Compound & Space group & Theory & Refractive index anisotropy (Δn) & Refr. index & expt. \\
\hline
hexagonal La(OH)3 & P63/m & HSE06, of the electrons alone, at long wavelengths & 0.055 & 1.730 & refractive index 1.76 (at 589 nm) \\